With collision-limit rate theory on ωB97M-V//ωB97X-D3(BJ), we obtain for the gas-phase protolysis Al(NH2)2F + NH3 → Al(NH2)3 + HF (remark: this method missed its lab check on rates; no saddle was found, and the real rate may be far lower) a log10 of an upper limit on the rate constant (cm³ molecule⁻¹ s⁻¹) at 100 °C in the high-pressure limit of -23.9, a log10 of an upper limit on the rate constant (cm³ molecule⁻¹ s⁻¹) at 200 °C in the high-pressure limit of -20.8, a log10 of an upper limit on the rate constant (cm³ molecule⁻¹ s⁻¹) at 300 °C in the high-pressure limit of -18.8 and a log10 of an upper limit on the rate constant (cm³ molecule⁻¹ s⁻¹) at 400 °C in the high-pressure limit of -17.3. With collision-limit rate theory on PW6B95-D3(BJ)//ωB97X-D3(BJ), we obtain for the gas-phase protolysis Cu(dmap)2 + HCOOH → Cu(HCOO)(dmap) + Hdmap (Hdmap: 1-dimethylamino-2-propanol, dmap: 1-dimethylamino-2-propoxide) (remark: the same calculation in ωB97M-V missed its lab check on rates; no saddle was found, and the real rate may be far lower) a log10 of an upper limit on the rate constant (cm³ molecule⁻¹ s⁻¹) at 100 °C in the high-pressure limit of -9.5, a log10 of an upper limit on the rate constant (cm³ molecule⁻¹ s⁻¹) at 200 °C in the high-pressure limit of -9.4, a log10 of an upper limit on the rate constant (cm³ molecule⁻¹ s⁻¹) at 300 °C in the high-pressure limit of -9.4 and a log10 of an upper limit on the rate constant (cm³ molecule⁻¹ s⁻¹) at 400 °C in the high-pressure limit of -9.3. Calculations on the gas-phase conversion of HfH₂Cl₂ to HfH₃Cl via protonolysis by H₂ with release of HCl with collision-limit rate theory on PW6B95-D3(BJ)//ωB97X-D3(BJ) (remark: the same calculation in ωB97M-V missed its lab check on rates; no saddle was found, and the real rate may be far lower) yield a log10 of an upper limit on the rate constant (cm³ molecule⁻¹ s⁻¹) at 100 °C in the high-pressure limit of -37.8, a log10 of an upper limit on the rate constant (cm³ molecule⁻¹ s⁻¹) at 200 °C in the high-pressure limit of -31.5, a log10 of an upper limit on the rate constant (cm³ molecule⁻¹ s⁻¹) at 300 °C in the high-pressure limit of -27.4 and a log10 of an upper limit on the rate constant (cm³ molecule⁻¹ s⁻¹) at 400 °C in the high-pressure limit of -24.6. With collision-limit rate theory on r2SCAN-D4//ωB97X-D3(BJ), we obtain for the gas-phase conversion of InF₃ to In(OOH)F₂ via protonolysis by H₂O₂ with release of HF (remark: the same calculation in ωB97M-V missed its lab check on rates; no saddle was found, and the real rate may be far lower) a log10 of an upper limit on the rate constant (cm³ molecule⁻¹ s⁻¹) at 100 °C in the high-pressure limit of -12.3, a log10 of an upper limit on the rate constant (cm³ molecule⁻¹ s⁻¹) at 200 °C in the high-pressure limit of -11.7, a log10 of an upper limit on the rate constant (cm³ molecule⁻¹ s⁻¹) at 300 °C in the high-pressure limit of -11.2 and a log10 of an upper limit on the rate constant (cm³ molecule⁻¹ s⁻¹) at 400 °C in the high-pressure limit of -10.9. With collision theory for hard spheres 5 Å across, we obtain for the gas-phase insertion MoCl5 + SiHCl → Mo(SiHCl2)Cl4 (remark: not checked against measurements; no saddle was found, and the real rate may be far lower; may be far slower at low pressure) a log10 of an upper limit on the rate constant (cm³ molecule⁻¹ s⁻¹) at 100 °C in the high-pressure limit of -9.5, a log10 of an upper limit on the rate constant (cm³ molecule⁻¹ s⁻¹) at 200 °C in the high-pressure limit of -9.5, a log10 of an upper limit on the rate constant (cm³ molecule⁻¹ s⁻¹) at 300 °C in the high-pressure limit of -9.4 and a log10 of an upper limit on the rate constant (cm³ molecule⁻¹ s⁻¹) at 400 °C in the high-pressure limit of -9.4. With collision theory for hard spheres 5 Å across, we obtain for the homogeneous gas reaction NbCl₅ + SiHCl → Nb(SiHCl₂)Cl₄ (bond insertion) (remark: not checked against measurements; no saddle was found, and the real rate may be far lower; may be far slower at low pressure) a log10 of an upper limit on the rate constant (cm³ molecule⁻¹ s⁻¹) at 100 °C in the high-pressure limit of -9.5, a log10 of an upper limit on the rate constant (cm³ molecule⁻¹ s⁻¹) at 200 °C in the high-pressure limit of -9.5, a log10 of an upper limit on the rate constant (cm³ molecule⁻¹ s⁻¹) at 300 °C in the high-pressure limit of -9.4 and a log10 of an upper limit on the rate constant (cm³ molecule⁻¹ s⁻¹) at 400 °C in the high-pressure limit of -9.4. Calculations on the gas-phase conversion of Al(CH₃O)₂F to Al(CH₃O)₃ via protonolysis by CH₃OH with release of HF with collision-limit rate theory on r2SCAN-D4//ωB97X-D3(BJ) (remark: the same calculation in ωB97M-V missed its lab check on rates; no saddle was found, and the real rate may be far lower) yield a log10 of an upper limit on the rate constant (cm³ molecule⁻¹ s⁻¹) at 100 °C in the high-pressure limit of -17.7, a log10 of an upper limit on the rate constant (cm³ molecule⁻¹ s⁻¹) at 200 °C in the high-pressure limit of -16.2, a log10 of an upper limit on the rate constant (cm³ molecule⁻¹ s⁻¹) at 300 °C in the high-pressure limit of -15.3 and a log10 of an upper limit on the rate constant (cm³ molecule⁻¹ s⁻¹) at 400 °C in the high-pressure limit of -14.6. With collision-limit rate theory on r2SCAN-D4//ωB97X-D3(BJ), we obtain for the gas-phase conversion of Ti(CH₃O)₃Br to Ti(CH₃O)₄ via protonolysis by CH₃OH with release of HBr (remark: the same calculation in ωB97M-V missed its lab check on rates; no saddle was found, and the real rate may be far lower; a second search found a slower path, over a saddle) a log10 of an upper limit on the rate constant (cm³ molecule⁻¹ s⁻¹) at 100 °C in the high-pressure limit of -15.0, a log10 of an upper limit on the rate constant (cm³ molecule⁻¹ s⁻¹) at 200 °C in the high-pressure limit of -14.0, a log10 of an upper limit on the rate constant (cm³ molecule⁻¹ s⁻¹) at 300 °C in the high-pressure limit of -13.3 and a log10 of an upper limit on the rate constant (cm³ molecule⁻¹ s⁻¹) at 400 °C in the high-pressure limit of -12.8. Calculations on the gas-phase conversion of YCl₃ to Y(NH₂NH)Cl₂ via protonolysis by N₂H₄ with release of HCl with collision-limit rate theory on PBE0-D3(BJ)//ωB97X-D3(BJ) (remark: the same calculation in ωB97M-V missed its lab check on rates; no saddle was found, and the real rate may be far lower; the pair may be trapped as a complex) yield a log10 of an upper limit on the rate constant (cm³ molecule⁻¹ s⁻¹) at 100 °C in the high-pressure limit of -16.7, a log10 of an upper limit on the rate constant (cm³ molecule⁻¹ s⁻¹) at 200 °C in the high-pressure limit of -15.2, a log10 of an upper limit on the rate constant (cm³ molecule⁻¹ s⁻¹) at 300 °C in the high-pressure limit of -14.2 and a log10 of an upper limit on the rate constant (cm³ molecule⁻¹ s⁻¹) at 400 °C in the high-pressure limit of -13.5. With collision-limit rate theory on r2SCAN-D4//ωB97X-D3(BJ), we obtain for the gas-phase conversion of Nb(CH₃O)₃F₂ to Nb(CH₃O)₄F via protonolysis by CH₃OH with release of HF (remark: the same calculation in ωB97M-V missed its lab check on rates; no saddle was found, and the real rate may be far lower; a second search found a slower path, over a saddle) a log10 of an upper limit on the rate constant (cm³ molecule⁻¹ s⁻¹) at 100 °C in the high-pressure limit of -14.4, a log10 of an upper limit on the rate constant (cm³ molecule⁻¹ s⁻¹) at 200 °C in the high-pressure limit of -13.5, a log10 of an upper limit on the rate constant (cm³ molecule⁻¹ s⁻¹) at 300 °C in the high-pressure limit of -12.9 and a log10 of an upper limit on the rate constant (cm³ molecule⁻¹ s⁻¹) at 400 °C in the high-pressure limit of -12.5. Calculations on the gas-phase conversion of Sc(NH₂)₂Br to Sc(NH₂)₃ via protonolysis by NH₃ with release of HBr with collision-limit rate theory on PBE0-D3(BJ)//ωB97X-D3(BJ) (remark: the same calculation in ωB97M-V missed its lab check on rates; no saddle was found, and the real rate may be far lower; the pair may be trapped as a complex) yield a log10 of an upper limit on the rate constant (cm³ molecule⁻¹ s⁻¹) at 100 °C in the high-pressure limit of -27.8, a log10 of an upper limit on the rate constant (cm³ molecule⁻¹ s⁻¹) at 200 °C in the high-pressure limit of -23.9, a log10 of an upper limit on the rate constant (cm³ molecule⁻¹ s⁻¹) at 300 °C in the high-pressure limit of -21.3 and a log10 of an upper limit on the rate constant (cm³ molecule⁻¹ s⁻¹) at 400 °C in the high-pressure limit of -19.5.